DFT results

## Ge2 Pd1 Rh3 in Pmc21, orthorhombic
r2SCAN meta-GGA results
interband ε2 (3 eV): 13
interband ε2 (5 eV): 8.0

## Rb2TlZnCl5 in I4/mcm
r2SCAN+rVV10 results
electron mass (in the ab plane): 0.86 m_e
electron mass (along c): 0.30 m_e

## Cu1 Ge2 Pd1 Y1 in I-4m2, tetragonal
r2SCAN meta-GGA results
quadrupole coupling size (Ge): 21.3 MHz
highest NQR line (Ge): 3.54 MHz

## C1 Co1 Y2 Zn1 in P4/mmm, tetragonal
r2SCAN meta-GGA results
remark: With all its spins parallel, the crystal lies 50 meV per spin above this order in r2SCAN, which is far less than in the model. So its spins don't follow the model, and none of these values can be relied on
mean spins with what they induce (Co): 0.85 μB

## Ca2 Ir1 Si1 in R3m, rhombohedral
r2SCAN+rVV10 results
states at Fermi level with spin-orbit coupling: 0.82 per eV per atom
cohesive energy with spin-orbit coupling: 4.65 eV/atom

## Ag1 Se5 Y6 in C2/m, monoclinic
r2SCAN meta-GGA results
interband ε2 (0.5 eV): 37
interband ε2 (0.75 eV): 35
interband ε2 (1 eV): 35
interband ε2 (1.25 eV): 29
interband ε2 (1.5 eV): 18
interband ε2 (2 eV): 7.9

## C10H10Br4Cl2N2O2U in P-1
r2SCAN+rVV10 results
field gradient Vzz (N): 1.78 ×10²¹ V/m²
field gradient's asymmetry (N): 0.88
quadrupole coupling size (N): 0.881 MHz
highest NQR line (N): 0.854 MHz
field gradient Vzz (U): 65.6 ×10²¹ V/m²
field gradient's asymmetry (U): 0.12

## stannite Ag2CdSnS4
r2SCAN+rVV10 results
electrons per atom (filled shells, Ag 4d): 9.8
band centre from the valence band top (filled shells, Ag 4d): -3.08 eV
electrons per atom (filled shells, Cd 4d): 10
band centre from the valence band top (filled shells, Cd 4d): -8.38 eV
electrons per atom (filled shells, Sn 5s): 1.2
band centre from the valence band top (filled shells, Sn 5s): -8.92 eV

## La3Pd2Al7 in R-3m
r2SCAN meta-GGA results
unscreened plasma energy of free electrons: 3.94 eV
least unscreened plasma energy over polarisations: 3.57 eV
lowest plasmon: 13.36 eV
plasmonic quality −ε1/ε2 at 633 nm: 0.03
sunlight absorbed by an opaque piece: 39 %
daylight through a 10 nm film: 18 %

## Al2 Ca2 Mg1 O12 Si3 in P1, triclinic
r2SCAN meta-GGA results
elastic constant (C44): 73.3 GPa
elastic constant (C55): 83.2 GPa
elastic constant (C66): 76.4 GPa
elastic constant (C14): 5.5 GPa
elastic constant (C15): -19.7 GPa
elastic constant (C16): -24.4 GPa

## ThCmO4 in I41/amd
r2SCAN meta-GGA results
electron mass (in the ab plane): 5.9 m_e
electron mass (along c): 29 m_e

## Ge1 Rh1 Si1 Y2 in C2/m, monoclinic
r2SCAN meta-GGA results
elastic constant (C11): 180 GPa
elastic constant (C12): 76.2 GPa
elastic constant (C13): 51.3 GPa
elastic constant (C22): 200 GPa
elastic constant (C23): 61.7 GPa
elastic constant (C33): 188 GPa

## Al2 Mg1 Sn1 Sr1 in Imm2, orthorhombic
r2SCAN meta-GGA results
computed band gap: 0.00 eV

## LaRhPtIn2 in P4/nmm
r2SCAN meta-GGA results
interband ε2 (0.5 eV): 68
interband ε2 (0.75 eV): 53
interband ε2 (1 eV): 37
interband ε2 (1.25 eV): 25
interband ε2 (1.5 eV): 20
interband ε2 (2 eV): 15

## Sr7TiN6 in Pbcn
r2SCAN + SOC results
valence spin splitting: 0.00 meV
valence spin splitting coefficient α: 0.00 eV Å
conduction spin splitting: 0.00 meV
conduction spin splitting coefficient α: 0.00 eV Å

## Ag1 Al1 Se2 in P42/m, tetragonal
r2SCAN+rVV10 results
shear modulus: 6.5 GPa
Young's modulus: 17.1 GPa
Poisson ratio: 0.31
density: 4.31 g/cm³
hydrostatic bulk modulus: 14.6 GPa
universal anisotropy index: 2.8
measured: Ag1 Al1 Se2 (chalcopyrite, I-42d): density = 5.07 g/cm³ (X-ray)

## Cl18 Cs2 Sr1 Ta6 in R-3, rhombohedral
r2SCAN+rVV10 results
formation energy: -1.88 eV per atom

## Au1 Hf2 Pd6 in C2/m, monoclinic
r2SCAN meta-GGA results
unscreened plasma energy of free electrons: 3.55 eV
least unscreened plasma energy over polarisations: 3.36 eV
sunlight absorbed by an opaque piece: 46 %
daylight through a 10 nm film: 22 %
width of hyperbolic range: 0.00 eV
mean interband ε2 from 800 to 2500 nm: 28

## Bi1 Ge2 Pd7 in I4/mmm, tetragonal
r2SCAN meta-GGA results
interband ε2 (0.5 eV): 45
interband ε2 (0.75 eV): 40
interband ε2 (1 eV): 38
interband ε2 (1.25 eV): 31
interband ε2 (1.5 eV): 26
interband ε2 (2 eV): 20

## Al1 C1 Mg1 in R-3m, rhombohedral
r2SCAN+rVV10 results
reflectance (450 nm): 22 %
reflectance (550 nm): 27 %
reflectance (633 nm): 35 %
reflectance (650 nm): 37 %

## Mn1 Sc5 in C2/m, monoclinic
r2SCAN meta-GGA results
Neel temperature: 504 K
mean field temperature: 684 K
Curie Weiss temperature: 215 K
magnon bandwidth: 203 meV
fastest magnon speed: 60 km/s
slowest magnon speed: 33 km/s

## Am2Ti2O5S2 in I4/mmm
r2SCAN meta-GGA results
sunlight absorbed by an opaque piece: 78 %
daylight through a 10 nm film: 74 %
width of hyperbolic range: 0.00 eV
mean interband ε2 from 800 to 2500 nm: 5.0

## La2 Ni1 Pa1 S5 in Cmc21, orthorhombic
r2SCAN meta-GGA results
electrons per atom (filled shells, Pa 5f): 1.7
band centre from the Fermi level (filled shells, Pa 5f): -1.58 eV
electrons per atom (filled shells, S 3p): 4.5
band centre from the Fermi level (filled shells, S 3p): -4.07 eV

## Ti3Mn8In in Cm
r2SCAN meta-GGA results
mean Bader basin volume (Ti): 11.9 Å³
mean Bader basin volume (Mn): 15.3 Å³
mean Bader basin volume (In): 20.1 Å³